DFT results

1. C14 TaCo2 (P63/mmc), Hf substituting for Co (site 1 of 2), 1 in 24: hybrid DFT (HSE06) near-Fermi-level density of states (DOS, window half-width ≈ 0.4 eV) 0.495 states/eV per atom, spin polarization near the Fermi level 23.56 %, net μ_spin per cell 46.71 Bohr magnetons, largest atomic spin magnetic moment 2.184 Bohr magnetons
2. AuNb₄SiC₂ (P-6m2), carbon-site phosphorus, 1 in 8: rMS-RPBEl near-Fermi-level density of states (DOS, window half-width ≈ 0.4 eV) 0.488 states/eV per atom